First-principles data

ordered Ta0.5Nb0.5N (space group Imm2), boron-for-nitrogen substitution (next to 4 Nb and 2 Ta), with 12.5% boron by r2SCAN+SOC (remark: doubtful) -> mean density of states in a window of roughly ±0.4 eV centred on EF 0.337 states/eV per atom
Ta2N2SeS (space group P4mm) by PBEsol -> mean density of states in a window of roughly ±0.4 eV centred on EF 0.084 states/eV per atom, G_VRH 62.62 GPa, VRH-averaged elastic modulus E 170.9 GPa, E_mix (ref. TaNS and TaNSe, both P4/nmm) 9.377 meV/atom, polycrystalline Poisson's ratio ν (Hill average) 0.364, vL (polycrystal) 5.270 km/s
Ni2CoS4 (space group Fddd), iron-for-cobalt substitution, 1 in every 4 substituted by optB88-vdW (remark: doubtful) -> mean density of states in a window of roughly ±0.4 eV centred on EF 0.505 states/eV per atom
MoTaTe4 (space group P-6m2) by revPBE -> mean density of states in a window of roughly ±0.4 eV centred on EF 0.436 states/eV per atom
TaSiC2 (space group R3m), neutral Ta vacancy, 28-atom cell by optB88-vdW -> mean density of states in a window of roughly ±0.4 eV centred on EF 0.254 states/eV per atom
Zn3V (space group Pm-3m), niobium-for-vanadium substitution, 1 in every 8 substituted by PBEsol -> mean density of states in a window of roughly ±0.4 eV centred on EF 0.484 states/eV per atom
Ru2Ba3LiO9 (space group P6_3/mmc), molybdenum-for-ruthenium substitution, 1 in every 4 substituted by r2SCAN (remark: not the ground state; doubtful) -> mean density of states in a window of roughly ±0.4 eV centred on EF 0.157 states/eV per atom, spin polarization P close to the Fermi level 98.95 %
Ni2Zr (space group Fd-3m) by AM05 -> mean density of states in a window of roughly ±0.4 eV centred on EF 1.015 states/eV per atom